DFT results

Within DFT (PBE), Li5VP2O9 (I4/mcm) (+1% biaxial strain in the (100) plane) is found to have a cell length c of 7.962 angstrom, a density ρ of 2.801 g/cm^3, an avg. NN distance rNN of 1.724 angstrom, a shortest P nearest-neighbour distance of 1.548 angstrom, a longest P bond length in the first coordination shell of 1.568 angstrom and an εzz (z normal to the (100) plane) of -0.608 %.